When the electron-attachment-induced cleavage of vapor-phase AsI$_{2}$ into neutral AsI and the atomic iodine anion is calculated with PBE0-D3(BJ)//ωB97X-D3(BJ) (remark: not checked against measurements), the thermodynamic energy threshold E$_{thr}$ at 0 K is -0.90 eV. When the dissociative attachment process e + TeCl(SH) → Cl + Te(SH)⁻ in the gas phase is calculated with r²SCAN-D4//ωB97X-D3(BJ) (remark: not checked against measurements), the thermodynamic energy threshold E$_{thr}$ at 0 K is 0.68 eV. We ran B2GP-PLYP-D3(BJ)//ωB97X-D3(BJ) on the gas-phase dissociative ionization e⁻ + Al(EtCp)Me2 → Al(EtCp)Me + CH3⁺ + 2 e⁻ (remark: not checked against measurements) and found that its thermodynamic energy threshold E$_{thr}$ at 0 K is 13.00 eV. We ran ωB97M-V//ωB97X-D3(BJ) on the gas-phase dissociative electron attachment e⁻ + RuH(PF3)2 → RuH(PF3) + PF3⁻ (remark: not checked against measurements) and found that its thermodynamic energy threshold E$_{thr}$ at 0 K is 1.86 eV. When the gas-phase dissociative electron attachment e⁻ + VOF2 → VF2 + O⁻ is calculated with B2GP-PLYP-D3(BJ)//ωB97X-D3(BJ) (remark: not checked against measurements), the thermodynamic energy threshold E$_{thr}$ at 0 K is 4.70 eV. When the electron-attachment-induced cleavage of vapor-phase PtOF$_{2}$ into neutral PtOF and the atomic fluorine anion is calculated with PBE0-D3(BJ)//ωB97X-D3(BJ) (remark: not checked against measurements; a ground state's spin is unsure), the thermodynamic energy threshold E$_{thr}$ at 0 K is -0.62 eV. We ran B2GP-PLYP-D3(BJ)//ωB97X-D3(BJ) on the gas-phase dissociative ionization e⁻ + HfCp2H → HfCpH + Cp⁺ + 2 e⁻ (remark: not checked against measurements; a ground state's spin is unsure; a structure keeps a stray imaginary mode) and found that its thermodynamic energy threshold E$_{thr}$ at 0 K is 13.26 eV. When the gas-phase ion-pair formation e⁻ + ZrCl3(OSiMe3) → ZrCl3⁻ + OSiMe3⁺ (rearranged) + e⁻ is calculated with PBE0-D3(BJ)//ωB97X-D3(BJ) (remark: not checked against measurements; a ground state's spin is unsure), the thermodynamic energy threshold E$_{thr}$ at 0 K is 10.41 eV. We ran B2GP-PLYP-D3(BJ)//ωB97X-D3(BJ) on the gas-phase dissociative ionization e⁻ + ReOF5 → ReOF4⁺ + F + 2 e⁻ (remark: not checked against measurements) and found that its thermodynamic energy threshold E$_{thr}$ at 0 K is 13.20 eV. We ran CCSD(T)//ωB97X-D3(BJ) on the gas-phase dissociative electron attachment e⁻ + Te2 → Te⁻ + Te (parent molecule: ditellurium) (remark: not checked against measurements) and found that its thermodynamic energy threshold E$_{thr}$ at 0 K is 0.37 eV. We ran ωB97M-V//ωB97X-D3(BJ) on the gas-phase dissociative electron attachment e⁻ + BOF → BO⁻ + F (remark: not checked against measurements) and found that its thermodynamic energy threshold E$_{thr}$ at 0 K is 4.32 eV. We ran PBE0-D3(BJ)//ωB97X-D3(BJ) on the I⁻ + CF$_{2}$I⁺ ion-pair channel of gas-phase CF$_{2}$I$_{2}$ under electron impact (remark: not checked against measurements) and found that its thermodynamic energy threshold E$_{thr}$ at 0 K is 7.13 eV. We ran PBE0-D3(BJ)//ωB97X-D3(BJ) on the gas-phase dissociative ionization e⁻ + SnHMe2 → SnHMe + CH3⁺ + 2 e⁻ (remark: not checked against measurements) and found that its thermodynamic energy threshold E$_{thr}$ at 0 K is 11.73 eV. We ran B2GP-PLYP-D3(BJ)//ωB97X-D3(BJ) on the gas-phase ion-pair formation e⁻ + AlH(NMe2)2 → Al(NMe2)2⁺ + H⁻ + e⁻ (remark: not checked against measurements) and found that its thermodynamic energy threshold E$_{thr}$ at 0 K is 9.33 eV. We ran CCSD(T)//ωB97X-D3(BJ) on the gas-phase dissociative electron attachment e⁻ + ZnMeCl → ZnMe + Cl⁻ (remark: not checked against measurements) and found that its thermodynamic energy threshold E$_{thr}$ at 0 K is 1.23 eV. We ran ωB97M-V//ωB97X-D3(BJ) on the gas-phase dissociative ionization e⁻ + SiHMe3 → SiHMe2⁺ + CH3 + 2 e⁻ (remark: not checked against measurements) and found that its thermodynamic energy threshold E$_{thr}$ at 0 K is 10.52 eV.